Computed values

At the r2SCAN+rVV10 level, a tetragonal Al<sub>2</sub>SiTe(102) slab (I-42d) shows a surface energy γ of 0.88 J/m2. At the DFT (r2SCAN) level, tetragonal BaMnO<sub>2</sub> (I-42d) shows a mean atomic volume of 16.5 A^3/atom. According to r2SCAN+U, triclinic TiNb<sub>2</sub>O<sub>5</sub> (P-1) has a crystallographic density D<sub>x</sub> of 5.53 g/cm^3 and a signed distance to the hull of all other phases (positive above) of 32 meV per atom. At the DFT (r2SCAN) level, rhombohedral Li<sub>2</sub>Co (R-3m) shows a maximum local magnetic moment of 1.91 μB, a μ<sub>0M</sub> of 0.00 T, a Fermi-level spin polarization magnitude of 0.00 % and a magnetic energy difference ΔE = E<sub>other</sub> − E<sub>FM</sub> (lowest-energy other order) of -11 meV per magnetic atom. At the DFT (r2SCAN) level, hexagonal Mn<sub>4</sub>Co<sub>3</sub>Ge (P-6m2) shows a shear modulus of 62 GPa and a tensile modulus of 152 GPa. At the r2SCAN+rVV10 level, GaSnTaO6 (Pnc2) shows a crystallographic density D<sub>x</sub> of 7.83 g/cm^3, a signed distance to the hull of all other phases (positive above) of 28 meV per atom and a crystal binding energy relative to isolated atoms of 6.00 eV per atom. According to r2SCAN+rVV10, SrGa2Sb2 (P63/mmc) has a heat of formation of -0.58 eV per atom. At the r2SCAN+rVV10 level, monoclinic BiRuF<sub>7</sub> (P2<sub>1</sub>) shows a crystallographic density D<sub>x</sub> of 5.63 g/cm^3, a signed distance to the hull of all other phases (positive above) of -3 meV per atom and a crystal binding energy relative to isolated atoms of 3.99 eV per atom. At the DFT (r2SCAN) level, a hexagonal Fe<sub>3</sub>As(11-20) slab (P6<sub>3</sub>/mmc) shows a work function Φ of 4.22 eV. At the DFT (r2SCAN) level, hexagonal Mn<sub>3</sub>Al (P6<sub>3</sub>/mmc) shows a heat of formation of -0.17 eV per atom. At the HSE06+D3 level, hexagonal MgNiFeSnSe<sub>4</sub> (P6<sub>3</sub>mc) shows a maximum local magnetic moment of 3.52 μB and a μ<sub>0M</sub> of 0.15 T. At the DFT (r2SCAN) level, orthorhombic Sr<sub>2</sub>MnN<sub>3</sub> (Cmcm) shows a shear modulus of 46 GPa and a tensile modulus of 119 GPa.